Relaxed structures from a DFT study of Ru on Ge's site in GeO2 (P42/mnm)

They can include metastable forms, forms that only their symmetry keeps from distorting, and reference structures, such as a clean host or a free molecule. Many lattices were held, and may come from another functional. Learned potentials proposed many of the starting structures, and made any amorphous part.

A supercell with the defect (47 Ge, 96 O and 1 Ru atoms, charge +1, net moment 1 μB), relaxed in HSE06:
144
Lattice="0 8.8233 8.6103 8.8233 0 -8.6103 0 8.8233 -8.6103" pbc="T T T"
O 7.471 7.471 -14.351
Ge 8.819 8.819 -14.343
O 7.962 9.672 -12.91
Ge 8.801 4.434 -11.512
O 7.468 7.468 -11.477
Ge 4.434 8.8 -11.512
Ge 8.822 8.822 -11.478
O 5.743 10.175 -11.477
O 7.462 11.88 -11.479
Ge 8.822 13.236 -11.476
O 7.983 5.252 -10.045
Ge 6.618 6.617 -10.045
O 5.252 7.983 -10.045
O 3.536 9.699 -10.045
O 7.961 9.672 -10.045
Ge 6.618 11.028 -10.045
O 5.25 12.373 -10.045
O 7.967 14.091 -10.045
O 7.492 3.059 -8.614
Ge 4.413 4.413 -8.613
Ge 8.801 4.435 -8.579
O 5.767 5.767 -8.614
O 3.059 7.492 -8.614
O 7.468 7.468 -8.613
Ge 4.434 8.801 -8.579
Ge 8.822 8.822 -8.613
O 1.347 10.17 -8.554
O 5.744 10.176 -8.614
O 3.065 11.889 -8.553
O 7.462 11.88 -8.612
Ge 8.822 13.236 -8.614
Ge 4.432 13.255 -8.604
Ge 8.803 17.626 -8.604
O 7.969 0.852 -7.171
Ge 6.62 2.205 -7.174
O 5.273 3.562 -7.181
O 3.562 5.273 -7.181
O 7.963 5.271 -7.161
Ge 2.205 6.62 -7.173
Ge 6.617 6.617 -7.173
O 0.852 7.968 -7.171
O 5.271 7.963 -7.161
O 3.561 9.675 -7.166
O 7.962 9.673 -7.181
Ge 6.615 11.03 -7.173
O 5.267 12.383 -7.171
O 7.968 14.09 -7.181
Ge 6.617 15.441 -7.171
Ge 2.206 11.03 -7.118
O 3.062 3.062 -5.768
O 5.762 1.353 -5.742
O 7.473 3.059 -5.738
Ge 4.416 4.416 -5.747
O 1.353 5.762 -5.742
O 5.764 5.764 -5.74
O 3.059 7.473 -5.738
O 7.47 7.471 -5.74
Ge 4.41 8.825 -5.725
Ge 8.819 8.819 -5.747
O 1.35 10.173 -5.713
O 5.762 10.176 -5.738
O 3.062 11.885 -5.713
O 7.473 11.882 -5.742
Ge 4.416 13.239 -5.733
O 5.764 14.588 -5.74
Ge 6.615 2.206 -4.307
O 5.266 3.56 -4.31
O 3.56 5.266 -4.31
O 7.968 5.267 -4.299
Ge 2.207 6.615 -4.307
Ge 6.617 6.618 -4.31
O 0.849 7.962 -4.299
O 5.267 7.968 -4.299
O 3.559 9.676 -4.294
O 7.968 9.675 -4.31
Ge 2.206 11.029 -4.282
Ge 6.62 11.028 -4.307
O 0.853 12.382 -4.294
O 5.273 12.385 -4.299
O 3.562 14.096 -4.299
O 7.963 14.095 -4.32
Ge 6.618 15.441 -4.308
O 5.271 16.787 -4.32
O 3.065 3.065 -2.926
Ge 4.432 4.432 -2.876
O 1.352 5.743 -2.866
O 5.767 5.767 -2.869
O 3.057 7.462 -2.869
O 7.468 7.469 -2.869
Ge 4.413 8.822 -2.866
Ge 8.803 8.803 -2.876
O 1.35 10.173 -2.861
O 5.773 10.178 -2.869
O 3.061 11.885 -2.861
O 7.491 11.882 -2.866
Ge 4.413 13.237 -2.868
O 1.354 14.596 -2.869
O 5.767 14.59 -2.867
O 3.059 16.315 -2.866
Ru 2.206 2.206 -1.435
O 0.875 3.536 -1.435
O 3.549 5.25 -1.435
Ge 2.204 6.618 -1.435
Ge 6.617 6.617 -1.435
O 0.849 7.961 -1.435
O 5.268 7.967 -1.435
O 3.561 9.674 -1.435
O 7.986 9.686 -1.435
Ge 2.206 11.029 -1.435
Ge 6.617 11.03 -1.435
O 0.851 12.384 -1.435
O 5.274 12.386 -1.435
O 3.563 14.097 -1.435
Ge 2.207 15.441 -1.435
O 0.862 16.809 -1.435
O 1.352 5.744 -0.003
O 5.766 5.766 -0.001
O 3.057 7.462 -0.001
O 7.468 7.468 -0.001
Ge 4.413 8.822 -0.004
O 1.35 10.173 -0.009
O 5.773 10.177 -0.002
O 3.061 11.885 -0.009
O 1.354 14.596 -0.001
O 0.851 3.561 1.444
O 3.56 5.267 1.44
Ge 2.207 6.615 1.437
O 0.849 7.962 1.429
O 5.267 7.968 1.429
O 3.559 9.676 1.423
Ge 2.206 11.029 1.412
O 0.853 12.382 1.424
O 1.35 10.173 2.843
Ge 0.001 4.41 2.885
O 1.353 5.761 2.872
O 3.059 7.474 2.868
Ge 4.41 8.825 2.855
Ge 0.001 13.234 2.855
Ge 2.205 11.029 4.248
Ge 2.205 6.62 4.303
O 0.852 7.968 4.3
O 3.561 9.674 4.296
O 0.851 12.384 4.296
O 1.346 10.169 5.683
